Crystal, Space group, Theory, Result
ScIn2N3, P21, "the learned potential PET-MAD, at its own relaxed structure and not DFT's", "V_0 (MLIP-relaxed structure) 14.31 A^3/atom; ML-potential energy of formation for structures optimised with the same potential -0.635 eV atom⁻¹; ML-potential decomposition energy (negative if stable, all structures relaxed with the same potential) 165 meV per atom"
LaTiSbS6, P21/m, r²SCAN+rVV10, ρ 4.28 g/cc; energy relative to competing phases 126 meV per atom; cohesive energy (E_coh) 4.58 eV atom⁻¹